Computed values

At the B2GP-PLYP-D3(BJ)//ωB97X-D3(BJ) level, the gas-phase dissociative ionization e⁻ + SeH(NHtBu) → Se(NHtBu) + H⁺ + 2 e⁻ (remark: not checked against measurements) shows a thermochemical threshold energy at 0 K of 16.20 eV. At the RPBE level, cobalt cluster (n = 4) on a bare IrO$_{2}$(110) substrate (most favorable adsorption geometry found, cluster unreacted with the surface) (remark: the same calculation in r2SCAN+rVV10 missed its lab check; may include a change of the surface itself; the thin slab distorts) shows a binding energy per atom against isolated adatoms (positive if bound) of 0.52 eV.